Simulation summary

## BiAsO3 [Cc]
a learned potential, harmonic, on a structure that the potential relaxed and DFT didn't results
wavenumber of the lowest-lying q = 0 optical phonon computed with an ML potential (negative for an unstable mode): 49 1/cm
maximum phonon frequency at Γ from a machine-learned interatomic potential (no NAC): 746 1/cm
minimum phonon frequency over cell-doubling q-points with a machine-learned interatomic potential (negative values denote imaginary frequencies): -14 1/cm
most negative phonon frequency (MLIP, 0 if no imaginary modes): -14 1/cm
maximum phonon frequency (machine-learning potential): 776 1/cm

## InAs2Se6 [C2/c, no. 15]
r2SCAN+rVV10 results
calculated E_gap: 0.00 eV

## ZrRa2Si2O8 [C2/m, no. 12]
HSE06 results
calculated smallest direct gap: 5.96 eV
calculated fundamental gap including spin–orbit effects: 5.76 eV

## Be13Cu2Te14 [R3m, no. 160]
r2SCAN+rVV10 results
volume per atom: 22.3 Å³ per atom

## RaHfSe3 [P63/mmc]
r2SCAN+rVV10 results
volume per atom: 28.8 Å³ per atom

## Sn2Sr [P-3m1, no. 164]
r2SCAN results
formation energy from the elements: -0.59 eV per atom

## SrC6F [P-3m1, no. 164]
r2SCAN results
mass density: 3.28 g/cm3
decomposition energy ΔEd (compound minus competing phases): 37 meV/atom
cohesive energy: 6.84 eV per atom
electronic density of states at the Fermi level N(EF): 0.18 per eV per atom

## molybdenite (MoS2) [P6_3/mmc, no. 194], carriers: electrons
PBEsol, with HSE06's band energies results
DOS effective mass m*d of electrons with HSE06 band energies: 3.03 mₑ

## BiZn2Sb3 [P2_12_12_1, no. 19]
r2SCAN+rVV10 results
formation energy from the elements: 0.00 eV per atom

## TlCuVO4 [Pna21]
r2SCAN+U results
mass density: 5.67 g/cm3
decomposition energy ΔEd (compound minus competing phases): 46 meV/atom

## Ac2O3 [P-3m1]
r2SCAN results
remark: without LO-TO splitting
highest optical phonon frequency at Γ: 421 1/cm

## Zr2MgN3 [Immm, no. 71]
r2SCAN results
width of the transparency window above the lowest plasmon: 0.68 eV
width of the photon-energy range with indefinite permittivity: 0.74 eV
C*ab: 26
perceptual lightness L*: 52
red–green coordinate a*: 26
b* component in CIE L*a*b* color space: 6